Simulation summary

According to MACE-MPA-0 (machine-learned potential), AlIn2As2Sb [P3m1] has a min. optical phonon freq. at Γ (imag. as negative) of 38.40 cm-1.
According to PET-MAD-S 1.6 (machine-learned potential), W2TiCN2 [P-6m2] has a min. optical phonon freq. at Γ (imag. as negative) of 122.3 cm-1.
At the PBEsol level, CuAuTi2 [P4mm] shows a min. optical phonon freq. at Γ (imag. as negative) of 139.3 cm-1.
At the MACE-MPA-0 (machine-learned potential) level, AlGaIn4N6 [Cm] shows a min. optical phonon freq. at Γ (imag. as negative) of 94.97 cm-1.
At the PBE level, InTlP2 [R3m] shows a min. optical phonon freq. at Γ (imag. as negative) of 43.15 cm-1.
At the PET-MAD-S 1.6 (machine-learned potential) level, TiNbSi4 [Amm2] shows a min. optical phonon freq. at Γ (imag. as negative) of 155.2 cm-1.
At the SevenNet-0 (machine-learned potential) level, In6P3Sb2As [Cm] shows a min. optical phonon freq. at Γ (imag. as negative) of 45.65 cm-1.
At the PET-OMat-S (machine-learned potential) level, Ni4WTi [C2/m] shows a min. optical phonon freq. at Γ (imag. as negative) of 126.3 cm-1.
At the PBEsol level, Pb3HgSeTe3 [Amm2] shows a min. optical phonon freq. at Γ (imag. as negative) of 24.94 cm-1.
According to SevenNet-0 (machine-learned potential), KCsSe [F-43m] has a min. optical phonon freq. at Γ (imag. as negative) of 69.79 cm-1.
According to PET-OMat-S (machine-learned potential), Ru3Ta2Ti [P4/mmm] has a min. optical phonon freq. at Γ (imag. as negative) of 36.14 cm-1.
According to EAM (force field), NiCoFe [P3m1] has a min. optical phonon freq. at Γ (imag. as negative) of 101.2 cm-1.
According to SevenNet-l3i5 (machine-learned potential), NbHfC2 [P-6m2] has a min. optical phonon freq. at Γ (imag. as negative) of 170.4 cm-1.
At the PBEsol level, ordered Ga0.2Al0.8As [Imm2] shows a min. optical phonon freq. at Γ (imag. as negative) of 67.53 cm-1 and an average high-frequency dielectric constant of 10.27.
At the PET-MAD-S 1.6 (machine-learned potential) level, ordered InTe0.5S0.5 [Pmn2_1] shows a min. optical phonon freq. at Γ (imag. as negative) of 33.18 cm-1.
According to SevenNet-l3i5 (machine-learned potential), CrCS [Pmn21] (remark: doubtful: it relaxed to a cell whose proportions differ from the given one's by over 8%) has a min. optical phonon freq. at Γ (imag. as negative) of 125.3 cm-1.
According to PBE+D3(BJ), BiSbSeTe2 [R3m] has a min. optical phonon freq. at Γ (imag. as negative) of 47.72 cm-1.
According to MACE-MPA-0 (machine-learned potential), NiFeS4 [P2/m] has a min. optical phonon freq. at Γ (imag. as negative) of 128.7 cm-1.
According to MACE-MPA-0 (machine-learned potential), Al4PAsSb2 [Cm] has a min. optical phonon freq. at Γ (imag. as negative) of 65.47 cm-1.
According to Stillinger-Weber (force field), ordered HgS0.2Te0.8 [Imm2] has a min. optical phonon freq. at Γ (imag. as negative) of 33.32 cm-1.
According to PBEsol, AlGaInSb3 [P3m1] has a min. optical phonon freq. at Γ (imag. as negative) of 33.82 cm-1.
At the PBE level, HfTi2N3 [P-3m1] shows a min. optical phonon freq. at Γ (imag. as negative) of 138.6 cm-1.
At the PBE level, Ta3Ge2Si4 [C222] shows a min. optical phonon freq. at Γ (imag. as negative) of 92.80 cm-1.
At the PET-OMAD-S (machine-learned potential) level, MgCaTe2 [P3m1] shows a min. optical phonon freq. at Γ (imag. as negative) of 26.46 cm-1.
According to PET-OMat-S (machine-learned potential), CoIrGeSi [P2_1] has a min. optical phonon freq. at Γ (imag. as negative) of 78.99 cm-1.
According to PBE, In6PSb5 [P-3m1] has a min. optical phonon freq. at Γ (imag. as negative) of 29.63 cm-1.
At the SevenNet-0 (machine-learned potential) level, Ta2NbAl9 [C2/m] shows a min. optical phonon freq. at Γ (imag. as negative) of 66.05 cm-1.
At the PBEsol level, ordered InP0.2As0.8 [R3m] shows a min. optical phonon freq. at Γ (imag. as negative) of 30.99 cm-1.
At the MACE-MPA-0 (machine-learned potential) level, GaAl2N2As [P21] shows a min. optical phonon freq. at Γ (imag. as negative) of 110.5 cm-1.
According to MACE-MPA-0 (machine-learned potential), GaAlSbBi [R3m] has a min. optical phonon freq. at Γ (imag. as negative) of 47.35 cm-1.
According to MACE-MPA-0 (machine-learned potential), Ti3CN2 [Immm] has a min. optical phonon freq. at Γ (imag. as negative) of 196.8 cm-1.
At the PBE level, ordered In0.8Ga0.2Sb [R3m] shows a min. optical phonon freq. at Γ (imag. as negative) of 25.21 cm-1.